rev-vdW-DF2 run on MnTe2 [P63mc] finished: mean density of states in a window of roughly ±0.2 eV centred on EF = 0.720 states/eV per atom, spin polarization ratio near the Fermi energy = -19.88 %, largest single-site spin moment (m_max) = 2.906 Bohr magnetons [lab value: MnTe2 (cubic, Pa-3): ordered moment 5 μB (for Mn, 4.2 K)]